1. Co2Ti10N5I3 in P-4m2, wavelength: 555, thickness: 200: PBEsol CIELAB yellow-blue coordinate b* 1, chroma C* 15, flat-surface absorptance averaged over the solar spectrum 49 %, daylight transmittance at a film thickness of 200 nm 0.00 %, width of the hyperbolic energy window 0.00 eV, reflectance difference between polarizations at 555 nm 6 points